Simulation summary

The reaction CoCp2 → Co(C5H5)* + C5H5* (dissociative adsorption) on bare Si(100) surface with buckled (asymmetric) dimers ordered p(2×2) (surface supercell of 1.18 nm²) was studied in HSE06-D3(BJ)//r²SCAN+rVV10 (remark: not checked against measurements), where its energy of adsorption before reaction, with negative values for bound states equals -2.31 eV and its best-site reaction energy, separated reactants to product (best of the sites found) equals -2.66 eV.
Within RPBE//r²SCAN+rVV10, the reaction O-H* + Ge2H6 → O-GeH3* + GeH4 (first ligand exchange; GeH3 = germyl) on SiO2(101) (α-cristobalite, 4.9 single silanols/nm²) (simulation cell of area 1.63 nm²) (remark: not checked against measurements) is found to have an energy change on reactant adsorption (adsorbed minus separated) of 0.27 eV, an energy of the separated products relative to the separated reactants of 0.22 eV, an E(separated products) − E(separated reactants) at the best site found of 0.18 eV, an energy of the adsorbed products relative to the separated reactants, prior to desorption of 0.34 eV and a desorption energy of the gaseous byproduct of -0.12 eV.
Within RPBE//r²SCAN+rVV10, the etch step (*Ge)2(*GeF)GeF + H2O(g) → (*Ge)2(*GeF)Ge(OH) + HF(g) (H2O replacing F) on F-terminated Ge(100)-(2×1) (one F per dimer atom) (in-plane cell area of 1.28 nm²) (remark: not checked against measurements) is found to have an energy change on adsorption of the intact reactant (negative if bound) of -0.17 eV, an energy of the separated products relative to the separated reactants of 0.20 eV, a ΔE (separated reactants → adsorbed products) of 0.11 eV and a desorption energy E_des of the volatile product of 0.09 eV.
The etch step (*N)2(*NH)SiF + Cl(g) → (*N)2SiClF + *NH• (Cl• breaking the Si-N back bond (to *NH), from the Si side) on F/NH-terminated β-Si3N4(0001) (6.0 F/nm², 6.0 NH/nm²) (cell area 1.50 nm²) was studied in HSE06-D3(BJ)//r²SCAN+rVV10 with a CCSD(T) cluster correction (remark: not checked against measurements; the gas has taken charge in one state, which semilocal DFT tends to put too low; without the halogen atom's spin-orbit coupling), where its energy of adsorption before the reaction step (negative if bound) equals 0.03 eV.
Within rev-vdW-DF2//r²SCAN+rVV10, the ligand transfer F* + Al(C2H5)3 → C2H5* + AlF(C2H5)2, which hands C2H5 to a top Al atom (originally bonded to 2 O and 2 F) on a-Al2O3 with 7.2 F/nm² (cell area 1.11 nm²) (remark: not checked against measurements; one patch of a glass that a learned potential made; the surface is metastable, as it has a lower form) is found to have an energy of adsorption before the reaction step (negative if bound) of -1.63 eV, a net reaction energy including product desorption, relative to the separated reactants of -0.34 eV, a ΔE_rxn (separated reactants → adsorbed products, before desorption) of -1.16 eV and a desorption energy of the product molecule of 0.83 eV.
The reaction O-Ti(NMe2)3* + O3 → O-Ti(NMe2)2(NMeCH2-OOOH)* (oxidant's insertion; following O-H* + Ti(NMe2)4 → O-Ti(NMe2)3* + HNMe2; the grafted Ti is bonded to one O of the surface) on hydroxylated anatase TiO2(001) surface with a terminal OH density of 4.7 nm⁻² (surface supercell of 1.28 nm²) was studied in RPBE//r²SCAN+rVV10 (remark: not checked against measurements; an electron probably moves on adsorption; the starting surface has a lower form; the surface has already gained unpaired spins), where its energy of adsorption before reaction, with negative values for bound states equals 0.48 eV.